Simulation summary

According to PET-MAD-S 1.6 (machine-learned potential), ordered Zn₀.₂Cd₀.₈Se₀.₂S₀.₈ (P1, triclinic) has an E_f of -0.85 eV atom⁻¹.
According to r²SCAN+D3(BJ), InAu₂Pd (I4̄m2, tetragonal) has an E_f of -0.31 eV atom⁻¹.
At the HSE06 level, Ti2Ta2AlC3 (P3m1) shows an E_f of -0.86 eV atom⁻¹.
At the LDA level, CdZn₂Au₆Mg₃Ba₃ (C2, monoclinic) (remark: doubtful: it includes the strain energy of another functional's geometry) shows an E_f of -0.50 eV atom⁻¹.
At the r2SCAN level, Cd₆Se₄TeS (C222, orthorhombic) shows an E_f of -0.72 eV atom⁻¹.
At the PBEsol level, Zn₃AuSr (I4mm, tetragonal) shows an E_f of -0.36 eV atom⁻¹.
According to HSE06, Mo₁₀W (C2/m, monoclinic) (remark: doubtful: it includes the strain energy of another functional's geometry) has an E_f of 0.00 eV atom⁻¹.
According to LDA, Ba3Pd4Zn4 (I-43m) (remark: doubtful: it includes the strain energy of another functional's geometry) has an E_f of -0.46 eV atom⁻¹.
At the PBEsol level, In5Ga2AsSb6 (Cm) shows an E_f of -0.08 eV atom⁻¹.
At the MS2 level, Mg₂Ge₃O₈ (C2/m, monoclinic) (remark: doubtful: it includes the strain energy of another functional's geometry) shows an E_f of -2.08 eV atom⁻¹.
According to PET-OMat-S (machine-learned potential), Cu₆NiPt₅ (Immm, orthorhombic) has an E_f of -0.10 eV atom⁻¹.
At the MACE-MPA-0 (machine-learned potential) level, ordered Rb₀.₅K₀.₅HI₂ (I422, tetragonal) shows an E_f of -0.89 eV atom⁻¹.
At the r2SCAN level, copper germanium sulphide (Cmc2₁, orthorhombic) shows an E_f of -0.42 eV atom⁻¹. As measured, Cu2GeS3 (Cc) has a formation enthalpy of -213.7 kJ/mol (298 K, EMF).
At the r²SCAN+D3(BJ) level, ZrPtSSe3 (Pm) shows an E_f of -0.97 eV atom⁻¹.
According to r²SCAN-L, RhIr₂Cr (Ama2, orthorhombic) (remark: doubtful: it includes the strain energy of another functional's geometry) has an E_f of -0.17 eV atom⁻¹.
According to HSE06, MgCa₄TeS₄ (Immm, orthorhombic) (remark: doubtful: it includes the strain energy of another functional's geometry) has an E_f of -1.98 eV atom⁻¹.